Simulation summary

Task: estimate the PBEsol on HSE06 bands with spin–orbit coupling result for 2H-SiC (P63mc) (remark: doubtful).
Answer: electron mobility at 300 K (in the basal plane) 1313 cm²/(V s)
As measured, SiC (4H, P63mc) has an electron mobility of 1000 cm²/(V s) (in the basal plane, 298 K, low doping).